compound & case & method & remark & E(triplet) − E(singlet) [eV] \\
\hline
gaseous Ir(NMe2)2⁻ & singlet, anion of: bis(dimethylamido)iridium & PBE0-D3(BJ)//ωB97X-D3(BJ) & - & 0.46 \\
gaseous Rh(O2CH)2⁺ & singlet, cation of: bis(formato)rhodium & PBE0-D3(BJ)//ωB97X-D3(BJ) & a ground state's spin is unsure & -0.14 \\
gaseous Ir(Me-amd) & name: (N,N'-dimethylacetamidinato)iridium & r2SCAN-D4//ωB97X-D3(BJ) & - & 0.25 \\
gaseous OsOF2 & name: difluorooxoosmium & ωB97M-V//ωB97X-D3(BJ) & - & 0.25 \\